Simulation summary

Calculations on hexagonal MgZr6Sn in P-6m2 with PET-OMat-S (machine-learned potential) yield an elastic constant C44 of 39.28 GPa, a Poisson's ratio (Hill average) of 0.322, a longitudinal speed of sound in a polycrystal of 4.745 km/s, a transverse speed of sound in a polycrystal of 2.434 km/s and an elastic Debye temperature of 287.6 K.

Calculations on the point defect Ga_Zn (site 1 of 2) in orthorhombic MgZn4O5 in Immm (sublattice concentration 1/20) with HSE06 hybrid DFT (remark: doubtful: it includes the strain energy of another functional's geometry) yield a substitution energy of 0.82 eV.

Calculations on the point defect v_Mg (q = 0) (next to 1 La, 6 Mg and 3 Rh) in triclinic Mg9LaRh3 in P-1 (26 atoms per supercell, pure elements as reference) with MS-B86bl (remark: doubtful: it includes the strain energy of another functional's geometry) yield a defect formation energy of 0.93 eV.

With r2SCAN meta-GGA, we obtain for the point defect Mo_Rh in L12 VRh3 (sublattice concentration 1/24) a lattice constant a of 3.781 Å, a mean distance from the doped site to its 12 nearest neighbours of 2.681 Å and a change in volume per atom of 0.559 %.

Calculations on Lu substituting for Ba (12-fold site) in Ba3SrNb2O9 in P-3m1 (1 in 9) with DFT (PBEsol) (remark: doubtful: the cell's symmetry or starting geometry may have kept it from a lower structure) yield a substitution energy of 1.50 eV.

Calculations on a thin (11-20)-oriented layer of LaAuCu2 (about 9 Å thick, orientation given in the ordered crystal's axes, with silver in place of the outermost gold) with r2SCAN meta-GGA yield a density of states within about 0.2 eV of the Fermi level of 0.574 states/eV per atom.

Calculations on the point defect Ti_Sn (site 1 of 2) in monoclinic Sn6AsTe3S2 in C2/m (sublattice concentration 1/18) with DFT (PBEsol) yield a lattice constant a of 7.365 Å, a lattice constant b of 12.74 Å, a lattice constant c of 7.327 Å, a mean distance from the doped site to its 6 nearest neighbours of 2.704 Å and a change in volume per atom of 0.087 %.

Calculations on Ru3Rh in Imm2 with DFT (PBEsol) yield a density of states within about 0.2 eV of the Fermi level of 0.876 states/eV per atom, a mean Fermi velocity of 5.252 10⁵ m/s, a shear modulus (Hill average) of 185.9 GPa, a Young's modulus (Hill average) of 470.8 GPa, a Poisson's ratio (Hill average) of 0.267 and a longitudinal speed of sound in a polycrystal of 6.801 km/s.

Calculations on the (001) surface plane of orthorhombic Fe6CoPd5 in Immm (t_film = 11.2 Å) with DFT (PBEsol) yield a calculated band gap of 0.00 eV.

Calculations on the point defect N_C in hexagonal TiCrC2 in P63/mmc (sublattice concentration 1/16) with r2SCAN+rVV10 yield a density of states within about 0.4 eV of the Fermi level of 0.234 states/eV per atom.

Calculations on a free-standing 2D crystal of monoclinic MnAsS4 in C2/m (layer count 2) with r2SCAN+rVV10 yield a mean distance to the nearest neighbour of 2.337 Å, a height between the outermost atoms of 8.495 Å and a mean spacing of the layers of 5.769 Å.

Calculations on the point defect H_i (q = 0) in tetragonal Ir2Rh9Pt in P4/mmm (48-atom simulation cell) with DFT (PBEsol) (remark: doubtful: the result may have an error that comes from the set-up or the analysis) yield a density of states within about 0.4 eV of the Fermi level of 1.269 states/eV per atom.